Simulation summary

CdHgZn₄Se₂Te₄ (C2, No. 5); GLLB-SC; directionally averaged hole effective mass (harmonic mean) 0.169 m₀
NiAu₂Zn₃ (P4/mmm, No. 123); HSE; DOS within ~0.2 eV of EF 0.243 states/eV per atom
Bi2Te3-type In2Te3 (R-3m), -2.4% uniaxial strain along [0001]; rVV10 (remark: without LO-TO splitting); maximum zone-center phonon frequency (no LO-TO splitting) 131 cm^-1
SrCa3S4 (P4/mmm), +0.75% uniaxial strain along [110]; vdW-DF2; total energy per atom referenced to zero strain 0.479 meV per atom; stress along the uniaxial loading direction (positive for tension) 0.770 GPa